Calculated properties

| compound | space group | system | method | remark | result |
|---|---|---|---|---|---|
| reaction Ir(C2H4)(Cp)* → Ir(Cp)* + C2H4* on Ir(111) | - | - | harmonic transition-state theory on RPBE//rev-vdW-DF2 | an adsorbate's ring lies on the surface, and has nearly left its metal; the barrier may be far too high, as the path may not begin at the reactant's lowest pose | log10 kf(200 °C) in s⁻¹ 6.2; log10 kf(300 °C) in s⁻¹ 7.6; log10 kf(400 °C) in s⁻¹ 8.5 |
| homogeneous gas reaction ScCl3 + GeH2 → Sc(GeH2Cl)Cl2 (bond insertion) | - | - | ωB97X-D3(BJ) | the bond is only partly broken in the product | ΔrS(298 K, 1 bar) -148.8 J/(mol K); ΣZPE(products) − ΣZPE(reactants) 12.8 kJ/mol |
| amorphous In-Ga-Zn oxide (In:Ga:Zn = 2:1:2) | - | O atom (bonded to 1 In, 1 Ga and 2 Zn at 1.89 to 2.36 Å), defect-free, quenched sample 5 | r²SCAN with semicore states | such values missed their lab check; a learned potential made the glass | ¹⁷O quadrupolar coupling constant C_Q 2.89 MHz |
| clean 2×1-reconstructed Si(001) surface | - | band of the Ge-H stretch of GeH bonded to three Si (one mode per cell) at the reacting site after the step NH3(g) → NH2* + H* (at neighbouring atoms of two dimers in one row (bare Ge and bare Ge)), 2.4 nm² cell | PBEsol | the product may have lower forms | mean bond distance of the stretching bonds 1.540 angstrom |
| amorphous multicomponent oxide with In, Ga and Zn cations in a mole ratio of 1:4:1 | - | Zn atom (bonded to 4 O; 2.38 Å from the defect) at interstitial H (charge +1; as a hydroxyl; nearest metals Zn at 2.4 Å, Ga at 2.5 Å, Ga at 2.5 Å, In at 2.7 Å and In at 2.8 Å) | r2SCAN | not checked against measurements; a learned potential made the glass; without the cell's charged background, about 0.2 eV higher per unit of positive charge; with the core hole its sign may differ | Zn 1s binding energy shift in the initial-state approximation, relative to the Zn mean in the pristine film -0.04 eV; defect-induced initial-state shift in the Zn 1s binding energy of the same atom 0.28 eV |
| initially bare TaN(100) in its cubic phase, after F-for-N substitution of 2.6 N per nm² at 3 F per N | - | removal of one surface atom as TaF5(g), 0.77 nm² cell | RPBE//r²SCAN+rVV10 | not checked against measurements; an upper bound; r2SCAN+rVV10's magnetism here may be an artefact; the starting surface has a lower form | lowest removal energy found among the sites, with any ligands supplied by the surface 0.93 eV |
| WC | P-6m2 | Sn diffusion via vacancies, on C's site, paired with a vacancy of C | PBEsol on r²SCAN geometries | not checked against measurements; an upper bound; activation energies built on it missed their lab check | migration energy in the (001) plane 3.68 eV; upper limit on the migration energy for diffusion in all three dimensions 5.60 eV; maximum saddle-point energy of the dopant-moving jumps, with the lowest dopant–vacancy pair as zero 3.21 eV |
| gaseous CuF(hfac) | - | name: fluoro(hexafluoroacetylacetonato)copper | binary-encounter-Bethe (BEB) theory on G0W0 levels//ωB97X-D3(BJ) | not checked against measurements | k_ion (Maxwellian electrons, kBT = 2 eV) 1.2e-16 m³/s; k_ion (Maxwellian electrons, kBT = 3 eV) 1.4e-15 m³/s; k_ion (Maxwellian electrons, kBT = 5 eV) 1.3e-14 m³/s; k_ion (Maxwellian electrons, kBT = 10 eV) 9.1e-14 m³/s |
| H2O2-induced oxidation in water of the Ge–Si linkage in a Ge(OH)F2–SiH3 cluster representing SiGe | - | 3 further explicit waters, etchant at 1 mol/L, multistep oxidation | LC-ωPBE-D3(BJ)/SMD//B3LYP-D4 | this method missed its lab check | Gibbs energy of the fourth intermediate relative to the separated reactants (with the bond broken and nothing in its place, 25 °C) -20.6 kJ/mol; Gibbs energy of the fifth transition state relative to the separated reactants (Ge-O forms, O-O breaks and 3 H transfers, 25 °C) 87.0 kJ/mol; G_rel of the product complex (25 °C, reference: infinitely separated reactants) -425.1 kJ/mol |
| polar orthorhombic (Pca21) Hf0.5Zr0.5O2 with Ti on 12.5% of the cation sites | - | (001) film at 0% biaxial strain, one quasi-random Hf14Zr14Ti4O64 cell, uniform polarization reversal with the polar and spacer layers swapping roles | PBEsol | the same calculation in r2SCAN+rVV10 missed its lab check; real films switch at far lower fields | forward intrinsic coercive field (maximum-slope estimate from the switching path) 11.7 MV/cm; intrinsic coercive field from max. dE/dP along the path, backward switching 10.5 MV/cm |
| a-HfO2 (6.7 OH/nm²) | - | In atom (bonded to 3 Cl, and to 2 O of the surface) of intact adsorbed InCl3, coverage 0.84 per nm² | PBEsol ΔSCF on r²SCAN+rVV10 geometries | its lab check passed, but had no case like this; one small patch, and a learned potential made the glass; its calibration, in a metal, may not carry over | In 3d5/2 BE (vs. E_vac of the adsorbate-free surface, one-point calibration to experiment) 449.97 eV |
| aqueous cleavage of the Si-H bond of SiH(CH3)2-H (a cluster model of hydrogen-rich SiC or SiCO) by F⁻ | - | 3 further explicit waters, etchant at 1 mol/L, associative path | ωB97M-V/SMD//B3LYP-D4 | this method missed its lab check; a structure keeps a stray imaginary mode | ΔG(INT1, adduct) at 25 °C relative to separated reactants 83.5 kJ/mol |
| α-Al2O3 | R-3c | Y on Al's site next to a vacancy of O, net spin 1 μB at charge +1 and 0 μB at charge 0 | HISS | such values missed their lab check | photon energy of vertical emission on electron capture at charge +1, if radiative 2.91 eV; vertical electron photoionization energy of the defect in charge state 0 5.94 eV; vertical emission energy for radiative capture of a hole by the defect in charge state 0 3.50 eV; vertical absorption energy for exciting a valence band electron to the defect at charge +1 6.54 eV |
| hydroxylated α-cristobalite SiO2(101) (single silanols, 4.9 OH/nm²) | - | band of the Zn-O stretch of OH bonded to Zn (mixed with the Zn-O stretch of O bonded to Si and Zn; one mode per cell) at the reacting site before the step Zn-O-H* + HfCl4 → Zn-O-HfCl3* + HCl (earlier: ZnMe2 binds at O-H and loses Me as CH4, then H2O replaces the grafted group's Me with OH, releasing CH4), 1.6 nm² cell | r²SCAN+rVV10 | less sure, as it couples to atoms that were held | contribution of the assigned motion to the band 55 % |
| threefold-coordinated Si atom (two Si neighbors, one O neighbor, one dangling bond) near the substrate interface in Si(001)/SiO2/HfO2 model 2 | - | 0.5 Å into the Si from interface 1, the upper (001) face of Si against SiO2, total charge 0, reaction: Si• + NH3 → Si-NH2 + H | r²SCAN+rVV10 | one path at one site in one model; the bonds that change differ from those named; the released atom ends up bonded, not free; not checked against measurements | saddle-point energy relative to the neutral dangling bond and NH3 at infinite separation -0.42 eV; final-state energy relative to the isolated neutral dangling bond and gas-phase NH3 -1.84 eV |
| α-In2Se3-type monolayer AlInS3 (S-Al-S-In-S, bottom to top) | - | relaxed from a polar start, fourfold metal below and sixfold above | r²SCAN+rVV10 | not checked against measurements; another form is lower than the polar one | distance between the top and bottom atomic planes 6.03 angstrom; out-of-plane offset of the central anion from the metals' mean height, positive upward 0.237 angstrom; perpendicular 2D polarization P⊥ (positive from bottom to top) -17.62 pC/m; ΔV (vacuum above minus vacuum below) -1.991 V |
| Ta(OH)Cl4 + H2O → Ta(OH)2Cl3 + HCl (gas-phase protonolysis) | - | - | ωB97X-D3(BJ) | - | d(Ta–O) of the new bond in the first product 1.85 angstrom; BO_Mayer(Ta–O) of the new bond in product 1 1.21; Hirshfeld charge of Ta in the first product 0.73 e; interatomic distance R(H-Cl) of the newly created bond in the second product 1.28 angstrom; Mayer bond order of the new H-Cl bond in the second product 0.99 |
| surface-hydroxylated m-ZrO2(-111) (4.5 OH_br/nm²) | - | surface Zr atom (bonded to 6 O, and to O of the adsorbate; 1.7 Å below the adsorbate-free surface's top heavy atom) beside intact adsorbed acetone, coverage 0.75 per nm² | HSE06 ΔSCF on r²SCAN+rVV10 geometries | its lab check passed, but had no case like this; its calibration, in a metal, may not carry over; a bond of the surface opens; less sure for a transition metal in a compound | Zr 3d5/2 BE (vs. E_vac of the adsorbate-free surface, one-point calibration to experiment) 186.00 eV |
| 4H-SiC | - | defect pair of Mg incorporated on the Si sublattice and Ti incorporated on the Si sublattice (Mg_Si–Ti_Si), 4H polytype, charge 0, spin 1, on the quasi-cubic site of Si and the quasi-cubic site of Si, about C1 symmetry, nucleus: Ti with 4 C at 1.91 to 2.03 Å, part of the defect, 4.98 Å from the atom with the most spin | DD-PBE0 on HSE06 geometries | transition-metal guests' couplings missed their lab check; the ground state is unsure; much of the isotropic part may be the PAW potential's error; the orbital term is left out, and may be large | isotropic HFCC of titanium-47 0.60 MHz |
| rearranged fluorinated hex-La2O3(0001) carrying F and 6.7 adsorbed HF per nm² | - | 1.20 nm² cell | r²SCAN+rVV10 | a rebuilt layer, which a real surface needn't reach | mean Bader charge before modification of surface La bonded to 1 F of the added atoms 2.20 e; mean QTAIM (Bader) atomic charge of surface La in the modified surface, 1 added F attached 2.23 e; average intact back-bond distance to F and O prior to modification, for surface La subsequently coordinated by 1 added F 2.440 angstrom; mean bond distance ⟨r⟩ after surface treatment for the surviving backbonds to F and O of a surface La atom with 1 newly attached F 2.463 angstrom |
| amorphous Ga-Zn oxide (Ga:Zn = 1:5) | - | O atom (bonded to 1 Ga and 2 Zn; 3.60 Å from the defect) at an O vacancy holding two H (charge +2; as one H on metal and a hydroxyl; the missing O was bonded to 1 Ga and 3 Zn; nearest metals Ga at 1.7 Å, Zn at 2.1 Å, Zn at 2.1 Å, Zn at 2.3 Å and Zn at 3.4 Å) | r2SCAN | such values missed their lab check; a learned potential made the glass | ¹⁷O quadrupolar coupling constant C_Q 4.95 MHz; asymmetry parameter of the nuclear quadrupole interaction 0.65 |
| β-Si3N4(0001) passivated by 6.0 NH2 and 6.0 NH per nm² | - | etch step (*N)2SiF2 + HCl(g) → (*N)SiClF2 + *NH (HCl breaking the Si-N back bond; once the site has reacted with 1 HF; the site also has a dative bond to *NH2), 1.50 nm² cell | r²SCAN+rVV10 | not checked against measurements; other bonds change too | minimum ΔE_rxn over the sites sampled (separated reactants → product) -1.06 eV |
| parallel bilayer of Bi2SeTe2 in AbCaB AbCaB stacking | - | sites lettered from the bottom, anions in capitals | rev-vdW-DF2 | not checked against measurements | rigid-layer shear mode frequency 8.7 cm-1; rigid-layer breathing mode frequency 18.2 cm-1 |
| Mo | Im-3m | freestanding 0.46-nm-thick (111)-oriented thin film, 5 atomic layers, 300 K, current along [1-21] | PBEsol + non-self-consistent spin-orbit coupling on rescaled r²SCAN geometries | not checked against measurements; very sensitive to the Fermi level | width-normalised Sharvin conductance GSh/W 1.54 G₀/nm; conductance per unit cross-section in the ballistic limit 0.264 ×10¹⁵ S/m²; ballistic conductance per area normalized to the bulk value 0.209; conductivity relative to bulk at the same constant relaxation time 0.0703 |